Simulation summary

Task: estimate the DD-PBE0 result for N_O in a-InGaZnO4 (O site originally coordinated by three In (2.06, 2.21, 2.24 Å) and one Zn (2.16 Å)) (remark: a learned potential made the glass; not checked against measurements, and a related check on crystals missed; one site in one model; includes a lasting rearrangement of the glass).
Answer: transition level ε(+/-) measured down from the CBM 1.74 eV and transition level ε(+/-) measured from the VBM 1.78 eV